DFT-r2SCAN run on Ba2SbNbO6 [C2/m] finished: ΔH_f = -2.66 eV/atom